Computed values

At the HSE06 level, a (10-10)-oriented film of YbAuSb (about 8 Å thick, with Cu for the outermost Au) (remark: doubtful) shows a conduction band minimum below the vacuum level of 3.8 eV.
According to PBEsol+U, a (001) slab of scheelite ScVO$_{4}$ (10.5 Å film) has a conduction band minimum below the vacuum level of 5.1 eV.
At the r²SCAN level, the (010) surface of Cd3Se2Te (space group Cc) (7.6 Å film) shows a conduction band minimum below the vacuum level of 4.1 eV.
At the HSE06 level, a (100) slab of tetragonal RaPo$_{3}$ (space group P4/mbm) (12.3 Å film) shows a conduction band minimum below the vacuum level of 3.9 eV.
According to SCAN+rVV10, the (100) surface of BaSiTe3 (space group P-1) (22.6 Å film) has a conduction band minimum below the vacuum level of 3.4 eV.
According to r²SCAN+rVV10, a (10-10) slab of trigonal Cu$_{2}$FeAlO$_{4}$ (space group P-3m1) (12.2 Å film) has a conduction band minimum below the vacuum level of 4.8 eV.
According to BLYP, a (010) slab of monoclinic Mg$_{2}$AgInSe$_{4}$ (space group Cm) (10.6 Å film) has a conduction band minimum below the vacuum level of 4.0 eV.
At the PBEsol level, a (0001) slab of hexagonal Ba$_{3}$RuN$_{3}$ (space group P6$_{3}$/m) (10.9 Å film) shows a conduction band minimum below the vacuum level of 2.4 eV.
At the PBEsol level, a (11-20)-oriented film of Rb$_{4}$BeP$_{2}$ (about 9 Å thick (on the ordered crystal's own axes), with Sn for the outermost Be) shows a conduction band minimum below the vacuum level of 2.5 eV.
At the PBEsol level, a (11-20) slab of rhombohedral Mg$_{2}$HgZn$_{2}$Se$_{5}$ (space group R3m) (6.2 Å film) shows a conduction band minimum below the vacuum level of 3.9 eV.
According to r²SCAN, a (100) slab of tetragonal LaAgO (space group P4/nmm) (6.0 Å film) has a conduction band minimum below the vacuum level of 2.1 eV.
According to PBEsol, the (010) surface of Gd2OS2 (space group P21/c) (10.4 Å film) has a conduction band minimum below the vacuum level of 3.8 eV.
At the HISS+SOC level, a (010) slab of orthorhombic MgTe$_{2}$ (space group Pnnm) (10.6 Å film) shows a conduction band minimum below the vacuum level of 3.7 eV.
At the HSE12s level, a (100) slab of tetragonal Zn$_{4}$STe$_{3}$ (space group I-42m) (14.7 Å film) shows a conduction band minimum below the vacuum level of 3.4 eV.
According to r²SCAN+D3(BJ), an isolated sheet of rhombohedral CaMgP$_{2}$Se$_{6}$ (space group R3) (1 layer) has a conduction band minimum below the vacuum level of 4.0 eV.
According to WC, a (101) slab of scheelite-type LuVO$_{4}$ (space group I4$_{1}$/a) (9.0 Å film) has a conduction band minimum below the vacuum level of 2.9 eV.